Simulation summary

According to the RPA on formation and cohesion (on PBEsol's orbitals), La2CeO5 in Pbam, #55 has a formation energy from exact exchange plus RPA correlation (EXX+RPA) of -3.57 eV per atom.

At the the RPA on formation and cohesion (on PBEsol's orbitals) level, L12 Pt3In in Pm-3m, #221 (remark: from fcc In) shows a formation energy from exact exchange plus RPA correlation (EXX+RPA) of -0.43 eV per atom.

According to the RPA on formation and cohesion (on PBEsol's orbitals), YNiSi in Pnma, #62 has a formation energy from exact exchange plus RPA correlation (EXX+RPA) of -0.83 eV per atom.

At the the RPA on formation and cohesion (on PBEsol's orbitals) level, IrBe5 in F-43m, #216 shows a formation energy from exact exchange plus RPA correlation (EXX+RPA) of -0.42 eV per atom.